First-principles data

Within PBEsol+DMFT, RuCo₂NiRhAl₅ (space group #38) is found to have a largest long-lived d-shell local moment in the paramagnetic state of 0.199 μB, a largest unscreened (instantaneous) d-shell local moment of 1.351 μB and a quasiparticle mass enhancement factor m*/mb of 1.310. MnCoBi3 (space group Cmmm) (+1.8% shear strain between [001] and [010]) was studied in PBEsol+DMFT, where its largest long-lived d-shell local moment in the paramagnetic state equals 3.742 μB and its largest unscreened (instantaneous) d-shell local moment equals 3.849 μB. Within PBEsol+DMFT, Nb₅Mn₄Ru (space group #123) is found to have a largest long-lived d-shell local moment in the paramagnetic state of 0.189 μB, a largest unscreened (instantaneous) d-shell local moment of 1.831 μB and a quasiparticle mass enhancement factor m*/mb of 1.228. Within PBEsol+DMFT, LaNiRhSn2 (space group P4/nmm) is found to have a largest long-lived d-shell local moment in the paramagnetic state of 0.047 μB, a largest unscreened (instantaneous) d-shell local moment of 1.182 μB and a quasiparticle mass enhancement factor m*/mb of 1.119. CrMn₂I₆ (space group #12) (+1% biaxial (001) strain at constant perpendicular cell length) was studied in PBEsol+DMFT, where its largest long-lived d-shell local moment in the paramagnetic state equals 4.882 μB and its largest unscreened (instantaneous) d-shell local moment equals 4.893 μB. HfNbO4 (space group C2/m) was studied in PBEsol+DMFT, where its largest long-lived d-shell local moment in the paramagnetic state equals 0.156 μB, its largest unscreened (instantaneous) d-shell local moment equals 1.438 μB and its quasiparticle mass enhancement factor m*/mb equals 1.146. Hf3Mn3Ru4Ir2 (space group P4/mmm) was studied in PBEsol+DMFT, where its largest long-lived d-shell local moment in the paramagnetic state equals 3.703 μB and its largest unscreened (instantaneous) d-shell local moment equals 3.851 μB. Within PBEsol+DMFT, Sr2RuFeO6 (space group C2/m) is found to have a largest long-lived d-shell local moment in the paramagnetic state of 4.597 μB and a largest unscreened (instantaneous) d-shell local moment of 4.637 μB. Within PBEsol+DMFT, CuTa₄W₅ (space group #123) is found to have a largest long-lived d-shell local moment in the paramagnetic state of 0.009 μB, a largest unscreened (instantaneous) d-shell local moment of 0.518 μB and a quasiparticle mass enhancement factor m*/mb of 1.001. L21 FeCo₂Ge ((001) plane strained biaxially by +1%) was studied in PBEsol+DMFT, where its largest long-lived d-shell local moment in the paramagnetic state equals 2.534 μB and its largest unscreened (instantaneous) d-shell local moment equals 2.732 μB. Within PBEsol+DMFT, Co2Al2Cu (space group R3m) is found to have a largest long-lived d-shell local moment in the paramagnetic state of 0.506 μB, a largest unscreened (instantaneous) d-shell local moment of 1.484 μB and a quasiparticle mass enhancement factor m*/mb of 1.647. Y₂Cr₂B₃ (space group #12) (lattice parameters set to Y₂Cr₂C₃ values) was studied in PBEsol+DMFT, where its largest long-lived d-shell local moment in the paramagnetic state equals 0.244 μB, its largest unscreened (instantaneous) d-shell local moment equals 1.902 μB and its quasiparticle mass enhancement factor m*/mb equals 1.157. Within PBEsol+DMFT, Mn2FePd6 (space group Fmmm) (+4.5% shear strain between [100] and [010]) (remark: not the ground state) is found to have a largest long-lived d-shell local moment in the paramagnetic state of 3.946 μB and a largest unscreened (instantaneous) d-shell local moment of 4.042 μB. Within PBEsol+DMFT, MgAg₂MnO₄ (space group #10) ((001) plane strained biaxially by -1.5%) is found to have a largest long-lived d-shell local moment in the paramagnetic state of 2.973 μB and a largest unscreened (instantaneous) d-shell local moment of 3.165 μB. Ba₃HfTiMnO₉ (space group #156) was studied in PBEsol+DMFT, where its largest long-lived d-shell local moment in the paramagnetic state equals 2.985 μB and its largest unscreened (instantaneous) d-shell local moment equals 3.188 μB. ZnNiO₂ (space group #47) was studied in PBEsol+DMFT, where its largest long-lived d-shell local moment in the paramagnetic state equals 1.883 μB and its largest unscreened (instantaneous) d-shell local moment equals 1.912 μB.